Simulation summary

We ran r2SCAN shifted to the HSE06 gap on CaSiF6 [R-3] and found that its photon energy at which the direct absorption coefficient reaches 1 μm⁻¹ is 10.73 eV, its calculated offset of the absorption onset above the band gap is 0.57 eV, its photon energy at which the direct absorption coefficient reaches 10 μm⁻¹ is 11.17 eV, its direct absorption coefficient at 589 nm is 0.00 per μm and its maximum theoretical PV efficiency for a 0.5-micrometer-thick absorber (direct absorption only) is 0.0 %.
When Hf2Zn3Ga [Pmm2] is calculated with r2SCAN, the optical dielectric constant (real part, 633 nm) is 3.6 and the absorptive part ε_2 of the complex permittivity for 633 nm light is 17.